Q: What does HSE06 give for O on C's site next to interstitial H in 3C-SiC in F-43m (in its lowest form at each charge) (remark: not checked against measurements)?
A: The shift of the defect formation energy on -1.5% hydrostatic volume change, q = +1, Fermi level pinned at the valence band maximum is 75 meV, the shift of the defect formation energy on +1.5% hydrostatic volume change, q = +1, Fermi level pinned at the valence band maximum is -81 meV, the E_f(ε) − E_f(0) for charge state q = +1 with EF at the VBM, biaxial strain ε = -2% in the (001) plane, most favorable orientation is -50 meV, the E_f(ε) − E_f(0) for charge state q = +1 with EF at the VBM, biaxial strain ε = +2% in the (001) plane, most favorable orientation is -136 meV, the formation energy at -1% strain under [110] uniaxial stress relative to the unstrained crystal, charge state +1, energetically most favourable orientation, Fermi level at the valence band maximum is 35 meV and the formation energy at +1% strain under [110] uniaxial stress relative to the unstrained crystal, charge state +1, energetically most favourable orientation, Fermi level at the valence band maximum is -59 meV.

Task: estimate the HSE06 result for interstitial Li in wurtzite GaN in P63mc (in its lowest form at each charge) (remark: not checked against measurements).
Answer: shift of the defect formation energy on -1.5% hydrostatic volume change, q = +1, Fermi level pinned at the valence band maximum 92 meV, shift of the defect formation energy on +1.5% hydrostatic volume change, q = +1, Fermi level pinned at the valence band maximum -89 meV, E_form(ε_biax = -2%) − E_form(ε_biax = 0), (001) plane, q = +1, EF = EV 267 meV, E_form(ε_biax = +2%) − E_form(ε_biax = 0), (001) plane, q = +1, EF = EV -104 meV, change in defect formation energy at -1% strain under uniaxial stress along [100], charge state +1, Fermi level at the VBM 81 meV and change in defect formation energy at +1% strain under uniaxial stress along [100], charge state +1, Fermi level at the VBM -6 meV

Q: What does HSE06 give for substitutional cadmium on the aluminum site in aluminum nitride (in its lowest form at each charge) (remark: not checked against measurements)?
A: The shift of the defect formation energy on -1.5% hydrostatic volume change, q = +1, Fermi level pinned at the valence band maximum is 206 meV, the shift of the defect formation energy on +1.5% hydrostatic volume change, q = +1, Fermi level pinned at the valence band maximum is -201 meV, the E_form(ε_biax = -2%) − E_form(ε_biax = 0), (001) plane, q = +1, EF = EV is 256 meV, the E_form(ε_biax = +2%) − E_form(ε_biax = 0), (001) plane, q = +1, EF = EV is -276 meV, the formation energy at -1% strain under [100] uniaxial stress relative to the unstrained crystal, charge state +1, energetically most favourable orientation, Fermi level at the valence band maximum is 6 meV and the formation energy at +1% strain under [100] uniaxial stress relative to the unstrained crystal, charge state +1, energetically most favourable orientation, Fermi level at the valence band maximum is -85 meV.

Task: estimate the HSE06 result for an aluminum–tin defect pair (Al_Si–Sn_Si) in silicon (in its lowest form at each charge) (remark: the pair may not be bound).
Answer: shift of the defect formation energy on -1.5% hydrostatic volume change, q = -1, Fermi level pinned at the valence band maximum 153 meV, shift of the defect formation energy on +1.5% hydrostatic volume change, q = -1, Fermi level pinned at the valence band maximum -150 meV, E_f(ε) − E_f(0) for charge state q = -1 with EF at the VBM, biaxial strain ε = -2% in the (001) plane, most favorable orientation 154 meV, E_f(ε) − E_f(0) for charge state q = -1 with EF at the VBM, biaxial strain ε = +2% in the (001) plane, most favorable orientation -426 meV, formation energy at -1% strain under [110] uniaxial stress relative to the unstrained crystal, charge state -1, energetically most favourable orientation, Fermi level at the valence band maximum -18 meV and formation energy at +1% strain under [110] uniaxial stress relative to the unstrained crystal, charge state -1, energetically most favourable orientation, Fermi level at the valence band maximum -102 meV

Q: What does HSE06 give for a gallium–oxygen divacancy (V_Ga–V_O) in monoclinic gallia (in its lowest form at each charge) (remark: not checked against measurements)?
A: The shift of the defect formation energy on -1.5% hydrostatic volume change, q = -1, Fermi level pinned at the valence band maximum is -29 meV, the shift of the defect formation energy on +1.5% hydrostatic volume change, q = -1, Fermi level pinned at the valence band maximum is 6 meV, the E_form(ε_biax = -2%) − E_form(ε_biax = 0), (001) plane, q = -1, EF = EV is -366 meV, the E_form(ε_biax = +2%) − E_form(ε_biax = 0), (001) plane, q = -1, EF = EV is 114 meV, the change in defect formation energy at -1% strain under uniaxial stress along [100], charge state -1, Fermi level at the VBM is 31 meV and the change in defect formation energy at +1% strain under uniaxial stress along [100], charge state -1, Fermi level at the VBM is -41 meV.

Q: What does HSE06 give for substitutional phosphorus on the aluminum site in corundum (aluminium oxide) (in its lowest form at each charge) (remark: not checked against measurements)?
A: The hydrostatic strain-induced shift in formation energy for charge state q = 0 at ΔV/V = -1.5% is 177 meV, the hydrostatic strain-induced shift in formation energy for charge state q = 0 at ΔV/V = +1.5% is -178 meV, the strain-induced shift in formation energy under -2% in-plane biaxial strain on (001), charge state q = 0 is 122 meV, the strain-induced shift in formation energy under +2% in-plane biaxial strain on (001), charge state q = 0 is -168 meV, the strain-induced shift in formation energy for charge state q = 0, uniaxial stress along [100], ε = -1% is 23 meV and the strain-induced shift in formation energy for charge state q = 0, uniaxial stress along [100], ε = +1% is -28 meV.

Task: estimate the HSE06 result for a missing oxygen atom in cubic yttrium(III) oxide in Ia-3 (in its lowest form at each charge) (remark: the supercell may bias an open shell's anisotropy; not checked against measurements).
Answer: shift of the defect formation energy on -1.5% hydrostatic volume change, q = +1, Fermi level pinned at the valence band maximum 10 meV, shift of the defect formation energy on +1.5% hydrostatic volume change, q = +1, Fermi level pinned at the valence band maximum -16 meV, E_f(ε) − E_f(0) for charge state q = +1 with EF at the VBM, biaxial strain ε = -2% in the (001) plane, most favorable orientation 25 meV, E_f(ε) − E_f(0) for charge state q = +1 with EF at the VBM, biaxial strain ε = +2% in the (001) plane, most favorable orientation 11 meV, formation energy at -1% strain under [110] uniaxial stress relative to the unstrained crystal, charge state +1, energetically most favourable orientation, Fermi level at the valence band maximum -5 meV and formation energy at +1% strain under [110] uniaxial stress relative to the unstrained crystal, charge state +1, energetically most favourable orientation, Fermi level at the valence band maximum -8 meV

Q: What does HSE06 give for a fluorine–hydrogen defect pair (F_O–H_i) in HZO in Pc (an ordered alloy, in its lowest form at each charge) (remark: not checked against measurements)?
A: The hydrostatic strain-induced shift in formation energy for charge state q = 0 at ΔV/V = -1.5% is 54 meV, the hydrostatic strain-induced shift in formation energy for charge state q = 0 at ΔV/V = +1.5% is -54 meV, the strain-induced shift in formation energy under +2% in-plane biaxial strain on (001), charge state q = 0 is -40 meV, the strain-induced shift in formation energy for charge state q = 0, uniaxial stress along [100], ε = -1% is -11 meV and the strain-induced shift in formation energy for charge state q = 0, uniaxial stress along [100], ε = +1% is 9 meV.